Computed values

crystal & case & functional & remark & isotropic part of the ¹¹⁵In hyperfine tensor [MHz] & smallest-magnitude principal value of the ¹¹⁵In hyperfine tensor [MHz] & ¹¹⁵In A-tensor principal value (middle by absolute value) [MHz] & principal ¹¹⁵In hyperfine coupling constant of greatest magnitude [MHz] \\
\hline
low-density a-InGaZnO$_{4}$ (ρ = 5.24 g/cm³) & In atom (neighbours O at 2.07, 2.09, 2.13, 2.13 and 2.21 Å; nearest metal Ga at 3.03 Å; 2.12 Å from the defect) at an O vacancy (charge +1; the missing O was bonded to 2 In and 2 Zn; nearest metals In at 1.8 Å, In at 2.1 Å, Zn at 2.2 Å, Zn at 2.3 Å and Ga at 3.4 Å) & HSE06 on r²SCAN geometries & not checked against measurements; a learned potential made the glass; this method's Ga and In couplings were 30 to 70% too small in two measured radicals; the isotropic part lacks core polarization; this form is never the stable one in HSE06 & 184 & 155 & 159 & 239 \\